EuAg2Si2 (I4/mmm), -0.8% equibiaxial strain in (110); r²SCAN; net magnetization 1.36 Bohr magnetons per atom
TiAlBr6 (R-3); rVV10; net magnetization 0.12 Bohr magnetons per atom
GdRhGa (P-62m), on the lattice of LaRhGa; LDA+U+SOC; net magnetization 2.40 Bohr magnetons per atom
Mn2Co3Si (Cmmm); BEEF-vdW; net magnetization 1.50 Bohr magnetons per atom
CsRbMgCrH6 (P3m1), antiferromagnetic order between adjacent (10-10) planes; r²SCAN; net magnetization 0.00 Bohr magnetons per atom
Cs3FeO4 (I4/mmm); SCAN+rVV10; net magnetization 0.62 Bohr magnetons per atom
Cu4P6N12O (I-43m); PBEsol+SOC; net magnetization 0.17 Bohr magnetons per atom
VN4 (P-1); LDA (remark: not the ground state); net magnetization 0.31 Bohr magnetons per atom
CuMoO4 (copper molybdate) (C2/c); vdW-DF; net magnetization 0.15 Bohr magnetons per atom
CoPtAgAl3 (I4/mmm); PBEsol+SOC; net magnetization 0.13 Bohr magnetons per atom
NbRuCoIr (F-43m); GGA-PBEsol; net magnetization 0.27 Bohr magnetons per atom
FePb2TaO6 (I4/m); PBE0-1/3 (remark: not the ground state); net magnetization 0.50 Bohr magnetons per atom
ordered Sr0.5Ca0.5RuO3 (P4/mmm), constrained to the SrCaSn2O6 lattice; WC; net magnetization 0.41 Bohr magnetons per atom
MnH2 (manganese dihydride) (I4/mmm); MS-B86bl (remark: not the ground state); net magnetization 0.00 Bohr magnetons per atom
NpNi2Ge2 (P4/mmm), +1% uniaxial strain along [001]; PBEsol+SOC (remark: doubtful); net magnetization 0.32 Bohr magnetons per atom
Li2BaCrO4 (I-42m), 90-degree spiral spin configuration; r²SCAN; net magnetization 0.00 Bohr magnetons per atom
Mg2MnWO6 (P21/c), spins alternating (001) planes; SCAN; net magnetization 0.00 Bohr magnetons per atom
MnPtFe6 (P-6m2); HSEsol; net magnetization 2.84 Bohr magnetons per atom
MnGaAl (P4_2/mmc); AM05; net magnetization 0.42 Bohr magnetons per atom
VAu3 (P6_3/mmc); rSCAN; net magnetization 0.00 Bohr magnetons per atom
PtPd2Ni6 (C2/m); GGA-PBEsol; net magnetization 0.57 Bohr magnetons per atom
La2NiSe4 (Fmmm); LDA; net magnetization 0.00 Bohr magnetons per atom
IrPtCo6Si4 (Pm), -0.5% equibiaxial strain in (001); r²SCAN; net magnetization 0.39 Bohr magnetons per atom
Mg2MnCdSeTe3 (Pm); HSE06 (remark: not the ground state); net magnetization 0.62 Bohr magnetons per atom
CoAs2O6 (P-31m); B1WC; net magnetization 0.33 Bohr magnetons per atom
Co2Rh3Pt2 (C2/m); r²SCAN; net magnetization 0.96 Bohr magnetons per atom
RuInF6 (R-3m); HISS (remark: not the ground state); net magnetization 0.38 Bohr magnetons per atom
Fe3Mn2Ni (C2/m), P = 9 GPa; r²SCAN-L; net magnetization 0.07 Bohr magnetons per atom
Mn3O (P6_322); HSE06 (remark: not the ground state); net magnetization 2.50 Bohr magnetons per atom
BaIrSiO6 (P312), shear strain of +6.75% between the [0001] and [11-20] directions; GGA-PBEsol; net magnetization 0.13 Bohr magnetons per atom
CrPSe3 (C2/m); r²SCAN; net magnetization 0.53 Bohr magnetons per atom
Mn2AlB2 MAB phase (Cmmm), +2.4% biaxial strain in the (100) plane; LDA (VWN); net magnetization 0.17 Bohr magnetons per atom